Formula	System	Theory	Remark	Defect formation energy for electrons exchanged with the electrode Fermi level, with respect to O$_{2}$ molecules [eV]	ΔE$_{scav}$ for this O taking an inner N site of the electrode, with the N displaced towards or into the interface, negative if favorable [eV]	O scavenging energy with this site's O substituting at an already empty N site in the electrode (negative = energy gain) [eV]	Energy change on moving this site's O atom to the closer interface (negative if energetically favorable) [eV]
V_O defect in the TiN(001)–m-HfO$_{2}$(010)–TiN(001) sandwich	9.4 Å from the electrode's outer plane at interface 2, in the monoclinic HfO2, at a site bonded to 4 Hf, 9.4×10¹³ per cm²	LAK	one site in one model; not checked against measurements	6.73	6.99	2.29	1.21